Within rev-vdW-DF2, cyclo[C(CH3)(SiI2)CHCHCHCH]* on ZrSi2(021), Si termination, indexed with c < a < b (remark: some starts fell apart, so it may be short-lived) is found to have a shortest bond between an Si atom of the adsorbate and an Si atom of the surface of 2.30 Å, a shortest I-Zr distance (adsorbate I, surface Zr) of 3.24 Å, a shortest C-Zr distance (adsorbate C, surface Zr) of 2.59 Å, a shortest C-Si distance (adsorbate C, surface Si) of 1.96 Å, a longest C-C bond length in the adsorbate of 1.56 Å and a d(C–Si) in the adsorbate of 1.93 Å.
Within rev-vdW-DF2, SiH3SiH2SiH2 on the Si-terminated RhSi(011) surface (MnP type, axes b < a < c) with a precoverage of 12.6 Si per nm² (1.58 nm² cell) (remark: the search may have missed a lower arrangement of the layer) is found to have a shortest bond between an Si atom of the adsorbate and an Si atom of the surface of 2.36 Å, a d(Si–H) in the adsorbate of 1.50 Å and a longest Si-Si bond length in the adsorbate of 2.36 Å.
adsorbed SiH3SiH2SiH2 on the silicon-terminated (110) surface of Mo3Si already bearing 3.7 N(CH3)2 per square nanometer (1.35 nm² cell) was studied in rev-vdW-DF2 (remark: the layer rearranges into a higher form than its reference, and a lower one may exist; the search may have missed a lower arrangement of the layer), where its shortest bond between an Si atom of the adsorbate and an Si atom of the surface equals 2.30 Å, its shortest Si-Mo distance (adsorbate Si, surface Mo) equals 2.49 Å, its shortest H-Mo distance (adsorbate H, surface Mo) equals 1.84 Å, its longest Si-H bond length in the adsorbate equals 1.70 Å and its longest Si-Si bond length in the adsorbate equals 2.67 Å.
Within rev-vdW-DF2, SiH2 on Ru/Si-terminated RuSi(110) (CsCl type) with 14.4 Si/nm² precoverage (0.97 nm² cell) (remark: the surface itself rearranges) is found to have a shortest bond between an Si atom of the adsorbate and an Si atom of the surface of 2.32 Å and a d(Si–H) in the adsorbate of 1.50 Å.
Within rev-vdW-DF2, SiHCl2(ads) on Si-terminated t-WSi2(112) (F precoverage = 14.5 nm⁻²) (1.24 nm² cell) (remark: the surface itself rearranges; the layer rearranges into a higher form than its reference, and a lower one may exist; the layer has a lower arrangement that the search missed; may include a further rebuilding of the surface) is found to have a shortest bond between an Si atom of the adsorbate and an Si atom of the surface of 2.42 Å, a longest Cl-Si bond length in the adsorbate of 2.08 Å and a d(Si–H) in the adsorbate of 1.48 Å.
SiH3 adsorbed on Si-terminated TaSi2(10-12) precovered with 15.7 F per nm² (1.53 nm² cell) was studied in rev-vdW-DF2 (remark: the surface itself rearranges; the layer rearranges into a lower form than its reference; the layer has a lower arrangement that the search missed; the search may have missed a lower arrangement of the layer; may include a further rebuilding of the surface), where its shortest bond between an Si atom of the adsorbate and an Si atom of the surface equals 2.40 Å and its d(Si–H) in the adsorbate equals 1.49 Å.
SiH2CH3 at Si-terminated MoSi2(112) (tetragonal polymorph) precovered by 9.7 CO per nm² (1.24 nm² cell) was studied in rev-vdW-DF2 (remark: the surface itself rearranges; an adsorbed state may be short-lived; the layer has a lower arrangement that the search missed; may include a further rebuilding of the surface), where its shortest bond between an Si atom of the adsorbate and an Si atom of the surface equals 2.41 Å, its d(C–H) in the adsorbate equals 1.10 Å, its d(C–Si) in the adsorbate equals 1.87 Å and its d(Si–H) in the adsorbate equals 1.49 Å.
SiH2Cl adsorbed on silicon-terminated NbSi2(10-12) after deposition of 13.7 at./nm² of silicon (1.53 nm² cell) was studied in rev-vdW-DF2 (remark: the surface itself rearranges; the layer has a lower arrangement that the search missed), where its shortest bond between an Si atom of the adsorbate and an Si atom of the surface equals 2.35 Å, its d(Si–H) in the adsorbate equals 1.49 Å and its d(Si–Cl) in the adsorbate equals 2.09 Å.
Within rev-vdW-DF2, adsorbed SiH3 on the silicon-terminated (111) surface of NiSi2 already bearing 5.2 CH3 per square nanometer (1.15 nm² cell) is found to have a shortest bond between an Si atom of the adsorbate and an Si atom of the surface of 2.35 Å and a d(Si–H) in the adsorbate of 1.50 Å.